First-principles data

Compound  Symmetry  Case  Functional  Remark  Result  measured
InAl2N3  I-4m2  +3% uniaxial strain along [110]  HSE06  -  calculated minimum vertical band gap 2.837 eV  -
ZnPbBi2  I-42d  -  r2SCAN  -  mass density 7.944 g/cc; mean distance to the closest neighbouring atom 2.797 Å; unit-cell edge length a 6.573 Å; lattice parameter c 13.36 Å; average distance from the Pb site to its 4 nearest neighbors 3.014 Å  -
NaK2As  F-43m  -  MACE-MPA-0 (machine-learned potential)  without LO-TO splitting  top zone-centre optical mode 153 cm-1  -
fergusonite NbLuO4  C2/c  +1.6% strain applied along the [100] axis  PBEsol  -  total (electronic + ionic) dielectric constant 21.9  unstrained NbLuO4 (C2/c): static permittivity 17.4 (ceramic, microwave frequency (GHz))
Ag2CaGe  R-3m  -  r²SCAN-L  -  density of states N(E) averaged over approximately E_F ± 0.2 eV 0.263 states/eV per atom; mean magnitude of the group velocity on the Fermi surface 7.061 10⁵ m/s  -
PdYP  F-43m  -  LDA  -  volume per atom 19.2 Å³/atom  -
ZnBeCd2S2Se2  Pm  -  r2SCAN  -  m_h* (harmonic average over directions) 0.426 m_e; highest phonon frequency at q = 0 for the cell used in the calculation 533.2 cm-1; enthalpy of mixing ΔH_mix from the Pmn21 end members CdZnSSe and CdBeSSe 5.986 meV/atom  -
Al2CuAg  R3m  -  AM05  -  product of resistivity and electron mean free path along the c direction 11.28 10⁻¹⁶ Ω m²  -